First-principles data

Calculations on V_As+F near the interface of Al₂O₃ and As-terminated GaAs(001) (depth 0.7 Å in the GaAs, upper As-terminated (001) face against Al₂O₃, interface 1) with TASK (remark: one site in one model; shallow levels aren't counted; its depth differs with its charge) yield a charge state with the lowest formation energy at every Fermi level in the GaAs gap of 0.00 e.